Computed values

| crystal | system | functional | remark | Zr 3d5/2 binding energy (referenced to the vacuum level of the adsorbate-free surface, calibrated to one measured line) [eV] |
|---|---|---|---|---|
| hydroxylated monoclinic ZrO₂(1̄11) surface (4.5 bridging OH/nm²) | surface Zr atom (bonded to 6 O, and to F of the adsorbate; 1.7 Å below the adsorbate-free surface's top heavy atom) beside reacted HF (split into F (on Zr) and H (on O)), θ = 0.75 nm⁻² | PBEsol ΔSCF on r²SCAN+rVV10 geometries | its lab check passed, but had no case like this; its calibration, in a metal, may not carry over; other products may be lower; less sure for a transition metal in a compound | 185.95 |